LiNbO3-type SnZnO3, +2.4% strain applied along the [1-100] axis by GGA-PBEsol -> electron effective mass 0.18 m_e
AuK3Cs2O2Te (#115) by TM -> electron effective mass 1.13 m_e
VSc2PO8 (#119), pressurized to 1.5 GPa by vdW-DF3-opt2 -> electron effective mass 1.53 m_e
C6H6S6 (P21/c), +0.8% uniaxial strain along [010] by LDA -> electron effective mass 1.57 m_e
UCs2O2Cl4 (#12) by LDA+U (remark: doubtful) -> electron effective mass 8.11 m_e
CdCa2O3 (#164) by WC -> electron effective mass 0.38 m_e
Na3TaSe4 (I-42m) by r²SCAN -> electron effective mass 1.08 m_e
Ga2BaB2O7 (#155) by LAK -> electron effective mass 0.54 m_e
C4H6N4O3S2 (#2), (100) in-plane biaxial strain of -0.5% by rVV10 -> electron effective mass 2.77 m_e
Sr3BaS4 (#123) by r²SCAN (remark: doubtful) -> electron effective mass 0.44 m_e
Sr2OTe (#129), pressurized to 2 GPa by r²SCAN -> electron effective mass 0.35 m_e
MgTe (#166) by r2SCAN+D3(BJ) -> electron effective mass 0.38 m_e